Calculated properties

When a defect pair of sulfur on the carbon site and gallium on the silicon site in 4H-SiC (4H polytype, charge 0, spin 1/2, on the hexagonal site of C and the hexagonal site of Si, about C1 symmetry, nucleus: S with 3 Si at 2.16 to 2.19 Å and 1 Ga at 2.28 Å, part of the defect, 2.19 Å from the atom with the most spin) is calculated with r2SCAN on HSE06 geometries (remark: may not be the lowest state of this charge; the cell is far too small for this state; sensitive to the k-mesh), the ³³S nuclear quadrupole coupling constant is 6.33 MHz and the ∫(ρ↑ − ρ↓) dV over the atom's Voronoi cell is 0.024 electrons.

When a defect pair of the hydrogen interstitial and sulfur on the oxygen site in monoclinic HfO2 (P21/c) (charge 0, spin 1/2, on the O site with 3 Hf at a mean 2.08 Å, about C1 symmetry, nucleus: S with 1 H at 1.84 Å and 3 Hf at 2.39 to 2.57 Å, part of the defect, 1.84 Å from the atom with the most spin) is calculated with DD-PBE0 on HSE06 geometries (remark: this charge is never the stable one), the ³³S nuclear quadrupole coupling constant is -20.1 MHz and the ∫(ρ↑ − ρ↓) dV over the atom's Voronoi cell is 0.313 electrons.